Li2IrAl (F-43m) was studied in RPA on RPBE's orbitals, for r2SCAN's lowest face, where its RPA surface energy equals 1.17 J/m2.
B1 ClK was studied in RPA on RPBE's orbitals, for r2SCAN's lowest face, where its RPA surface energy equals 0.18 J/m2.
Within RPA on RPBE's orbitals, for r2SCAN's lowest face, antifluorite Be$_{2}$C is found to have a RPA surface energy of 1.61 J/m2.
rock-salt TiC (Fm-3m) was studied in RPA on RPBE's orbitals, for r2SCAN+rVV10's lowest face, where its RPA surface energy equals 2.04 J/m2.
tetragonal N$_{2}$NbTi (P4/mmm) was studied in RPA on RPBE's orbitals, for r2SCAN+rVV10's lowest face, where its RPA surface energy equals 1.62 J/m2.
Within RPA on RPBE's orbitals, for r2SCAN's lowest face, D022 Ni$_{3}$Ta (I4/mmm) is found to have a RPA surface energy of 2.73 J/m2.
Within RPA on RPBE's orbitals, for r2SCAN's lowest face, rhombohedral Ga$_{4}$Ni$_{3}$Rh (R3) is found to have a RPA surface energy of 1.65 J/m2.
trigonal C$_{3}$Ti$_{2}$V (P$\bar{3}$m1) was studied in RPA on RPBE's orbitals, for r2SCAN's lowest face, where its RPA surface energy equals 1.83 J/m2.
orthorhombic MoTcTi (Cmcm) was studied in RPA on RPBE's orbitals, for r2SCAN+rVV10's lowest face, where its RPA surface energy equals 3.09 J/m2.
Within RPA on RPBE's orbitals, for r2SCAN's lowest face, B2 RuGa (Pm-3m) is found to have a RPA surface energy of 2.16 J/m2.
Within RPA on RPBE's orbitals, for r2SCAN's lowest face, Sr2NiGa (Amm2) is found to have a RPA surface energy of 0.42 J/m2.
orthorhombic Al$_{2}$GeRu$_{3}$ (Cmmm) was studied in RPA on RPBE's orbitals, for r2SCAN's lowest face, where its RPA surface energy equals 2.32 J/m2.